Simulation summary

## rhombohedral BiSbSeTe₂ [R3m], two-dimensional (2D) nanosheet, 2L
PET-OMat-S+D3(BJ) (machine-learned potential) results
cleavage energy: 0.41 J/m²

## CuAgMoTe4 [P222]
r2SCAN+rVV10 results
energy of mixing from Cu2MoTe4 and Ag2MoTe4 in the P-42m structure: -1.673 meV/atom

## Mg2Cd2ZnS5 [Imm2], As substituting for S (site 5 of 5), 1 in 15
DD-r2SCANH results
calculated gap between filled and empty levels: 1.610 eV
net spin moment of the cell: 1 μB
largest spin moment on one atom: 0.401 μB

## orthorhombic Sc₂Co₂Zn [Immm], (100) slab, 9.8 Å thick layer
DFT-HSE06 results
remark: doubtful: it includes the strain energy of another functional's geometry
surface energy: 1.79 J/m²

## CsZnBr3 [C2/m], (001) surface, 11.6 Å film
GAM results
electron affinity: 2.40 eV

## orthorhombic Ca₂CdAsBi [Cmc2₁], (110) slab, 8.6 Å thick layer
r2SCAN+D3(BJ)-ATM results
ionization potential: 3.14 eV

## orthorhombic MgZnSnO₄ [Imma], neutral Zn-on-Mg antisite, 28-atom host supercell
DFT-r2SCAN results
mean outward shift of the defect site's first shell of neighbours: 0.003 Å
largest shift of a host atom: 0.011 Å

## Bi2Se3O10 [C2/c], Te substituting for Se (4-fold site), 1 in 6
DFT-r2SCAN results
remark: doubtful
substitution energy: 0.10 eV

## rhombohedral La₂IrAg [R3̄m], (112̄0) slab, 8.4 Å thick layer
r2SCAN+SOC results
density of states within about 0.2 eV of the Fermi level: 0.531 states/eV per atom

## monoclinic CaTiF₆ (calcium fluorotitanate) [C2/m], Y dopant on a Ca site, site fraction 1/4
DFT-PBEsol results
net spin moment of the cell: 1 μB
largest spin moment on one atom: 0.258 μB

## Eu2O2S [P-3m1], (10-11) surface, 8.9 Å film
HISS results
remark: doubtful
electron affinity: 1.33 eV

## orthorhombic MoCo₅PtAl [Amm2], neutral missing Co atom (site 3 of 3), 32-atom supercell, referenced to the pure elements
PET-OMat-S (machine-learned potential) results
formation energy: 1.57 eV

## hexagonal ordered GaSe₀.₂₅S₀.₇₅ [P6̄m2], Pb dopant on a Ga site (site 4 of 4), site fraction 1/24
HSE06+D3(BJ) results
remark: doubtful
calculated widest gap near the Fermi level: 0.419 eV

## monoclinic Y₂PdGe [P2₁/m]
r2SCAN+SOC results
remark: doubtful: it includes the strain energy of another functional's geometry
formation energy: -1.00 eV per atom

## tetragonal Y₂RhAl₄Ge₂ [I4/mmm], (100) slab, 6.2 Å thick layer
WC results
calculated band gap: 0.00 eV

## anti-K2NiF4-type K₄OBr₂, (100) slab, 10.2 Å thick layer
DFT-r2SCAN results
surface energy: 0.21 J/m²